First-principles data

Task: estimate the r2SCAN result for an O atom (bonded to 1 In and 3 Ga; 2.52 Å from the defect) at an O vacancy holding two H (charge +2; as one H on metal and a hydroxyl; the missing O was bonded to 1 In and 2 Ga; nearest metals Ga at 1.9 Å, In at 2.2 Å, Ga at 2.5 Å, Ga at 2.8 Å and Ga at 3.6 Å) in amorphous In-Ga oxide (In:Ga = 1:2) (remark: such values missed their lab check; a learned potential made the glass; the sign means little, as η is near 1).
Answer: ¹⁷O QCC (C_Q) 1.82 MHz and η (EFG) 0.90

Q: What does r2SCAN+rVV10 give for a top Al atom (originally bonded to 6 F) carrying 2 Me2amd (the surface has 2 F fewer; Me2amd = N,N'-dimethylacetamidinate) on α-AlF3(01-12) at its sixfold site (1.92 nm² cell) (remark: a state may be metastable)?
A: The Bader charge on Al is 2.61 e, the combined Bader charge of the ligands is -1.51 e, the displacement of the Al atom away from the surface is 0.25 Å, the minimum bond length of the Al atom to the surface is 1.79 Å and the N_b(Al–surface), remaining is 4.

Q: What does optB88-vdW//rev-vdW-DF2 give for the reaction WBr5(g) + 5/2 CH3CH(CH3)OH(g) → W(s) + 5/2 CH3C(CH3)O(g) + 5 HBr(g) (remark: this method missed its lab check, putting depositions too far uphill)?
A: The reaction energy from total electronic energies is 3.03 eV, the reaction free energy at 200 °C with each gas at 1 bar is -0.44 eV, the reaction free energy at 300 °C with each gas at 1 bar is -1.03 eV and the reaction free energy at 400 °C with each gas at 1 bar is -1.61 eV.

Task: estimate the optB88-vdW on rev-vdW-DF2 geometries result for an ordered monolayer of the thiol C18H38S (R-SH → RS* + ½ H2, R = octadecyl) on pristine Nb(110) (areal density 5.21 nm⁻², 2-molecule supercell) (remark: not checked against measurements; noisy by about 0.05 eV).
Answer: WF of the uncoated surface 4.70 eV

Task: estimate the RPBE//rev-vdW-DF2 result for the reaction H2* + O* → OH* + H* on Ru(10-15) precovered with 8.9 O per nm² (1.35 nm² cell) (remark: not checked against measurements; the layer rearranges into a higher form than its reference, and a lower one may exist; the search may have missed a lower arrangement of the layer).
Answer: energy of reaction with all species adsorbed separately -0.89 eV

Q: What does RPBE//r2SCAN+rVV10 give for the etch step *HfF4 + HCl(g) → *HfF4-Cl + H (on 1 O), where Cl is shared with Hf (HCl splitting its H-Cl bond) on amorphous HfO2 with 6.7 F per nm² (at a site where one Hf atom starts bonded to O at 1.96, O at 2.03, O at 2.03, F at 2.16, F at 2.18, F at 2.25, F at 2.43 Å, 1.19 nm² cell) (remark: not checked against measurements; a barrierless path may exist; a higher saddle may lie on the way; one patch of a glass that a learned potential made; one site of one small amorphous model; the saddle covers only a later part of the step; the saddle may be that of another motion; the surface is metastable, as it has a lower form)?
A: The activation energy from the adsorbed state is 0.17 eV and the transition-state energy relative to the separated reactants is -0.01 eV.

Q: What does HSE06 give for interstitial H in amorphous InGaZnO4 (cooling rate of 270 × 10¹² K/s) (mean of 6 sites, hydroxyl O bonded to 1 In + 2 Zn, E_F = E_CBM, relative to ½H2) (remark: a learned potential made the glass; not checked against measurements)?
A: The energy of formation for charge state +1 is -0.88 eV.

Task: estimate the r2SCAN+rVV10 result for S-for-anion substituted Pca21 HfO2, 3.12% of the anion sites (free of stress, Hf32O62S2 per cell, coherent 180° polarization switching through the tetragonal (t) phase) (remark: not checked against measurements; the tetragonal structure is distorted).
Answer: ferroelectric switching barrier 106.1 meV per formula unit, E_reversed − E_initial (dopants fixed in place) 0.0 meV per formula unit and spontaneous polarization P_s (half the switched charge along c) 59.4 μC cm⁻²